Computed values

Formula & System & Theory & Average Cr–C bond length [Å] & Shortest O···H contact between neighbouring molecules [Å] & Shortest C···H contact between neighbouring molecules [Å] & Shortest intermolecular H···H distance [Å] & Shortest Cr···C contact between neighbouring molecules [Å] \\
\hline
solid Cr(C9H10O)(CO)3 (C9H10O has SMILES CC1COc2ccccc21) & molecular crystal, space group C2/c, 8 formula units per primitive cell & rev-vdW-DF2 & 2.099 & 2.18 & 2.50 & 1.94 & 4.30 \\